DFT results

ordered Sn₀.₁Ge₀.₉ (#119), Bi substituting for Sn, 1/5 substitution by r2SCAN meta-GGA => a 4.089 Å, lattice constant c 29.03 Å, ⟨d_NN⟩ (dopant site, 4-fold coordination) 2.716 Å, volume change per atom 1.116 %
Hf5Si3 (P-31m), Sr substituting for Hf (15-fold site), 1 in 30 by r2SCAN meta-GGA => a 7.887 Å, lattice constant c 5.524 Å, ⟨d_NN⟩ (dopant site, 15-fold coordination) 3.286 Å, volume change per atom 1.631 %